| Formula | Space group | System | Functional | Result |
|---|---|---|---|---|
| WSn3S2Se6 | P2/m, No. 10 | - | r2SCAN+rVV10 | density of states within about 0.4 eV of the Fermi energy 0.317 states/eV per atom |
| PbH3F2NOS | P-1, No. 2 | at a pressure of 0.5 GPa | HSE06+D3 | calculated bandgap 5.64 eV |
| V3Rh3Co2 | Immm, No. 71 | - | PET-OMat-S (machine-learned potential) | Voigt–Reuss–Hill shear modulus 90.82 GPa; Hill-averaged Young's modulus 238.7 GPa; Voigt-Reuss-Hill Poisson ratio ν_VRH 0.314; polycrystalline longitudinal sound velocity 5.988 km s⁻¹; isotropic aggregate VS 3.116 km s⁻¹; Debye temperature ΘD from the average sound velocity 443.1 K |
| Ca2Al3Ga5 | C222 | - | HSE06 | calculated bandgap 0.00 eV |